Simulation summary

Si(001)-(2×1) with all other surface sites capped by Br, reaction SiHCl3(g) → SiHCl2* + Cl* (dissociative adsorption) at the two atoms of one dimer (bare Si and bare Si), periodic surface cell, 2.36 nm²
functional: transition-state theory on rev-vdW-DF2//r2SCAN+rVV10
remark: r2SCAN+rVV10 missed its lab check on barriers
decadic logarithm of the rate per available site in 1/s, from the gas phase over the barrier, at 1 Torr and 400 °C: 2.1
decadic logarithm of the rate per available site in 1/s, from the gas phase over the barrier, at 1 Torr and 600 °C: 1.9
decadic logarithm of the rate per available site in 1/s, from the gas phase over the barrier, at 1 Torr and 800 °C: 1.8
decadic logarithm of the rate per available site in 1/s, from the gas phase over the barrier, at 1 Torr and 1000 °C: 1.7
log10 of the surface reaction rate constant in s⁻¹, starting from the adsorbed state, at 400 °C: 9.7
log10 of the surface reaction rate constant in s⁻¹, starting from the adsorbed state, at 600 °C: 10.2

α-cristobalite SiO2(101) with 4.9 single silanols per nm², etch step (*O)3Si(CH3) + HCl(g) → (*O)2SiCl(CH3) + *OH (HCl breaking the Si-O back bond), 1.63 nm² cell
functional: transition-state theory on HSE06-D3(BJ)//r2SCAN+rVV10 with a ωB97M-V cluster correction
remark: r2SCAN+rVV10 missed its lab check on barriers
log base 10 of the number of barrier crossings per second per open site from the gas at 25 °C and 1 Torr: -22.5
log base 10 of the number of barrier crossings per second per open site from the gas at 250 °C and 1 Torr: -11.9
log base 10 of the number of barrier crossings per second per open site from the gas at 600 °C and 1 Torr: -6.2
log10 k (k in s⁻¹, reaction from the adsorbed state, 25 °C): -19.8
log10 k (k in s⁻¹, reaction from the adsorbed state, 250 °C): -6.3
log10 k (k in s⁻¹, reaction from the adsorbed state, 600 °C): 0.9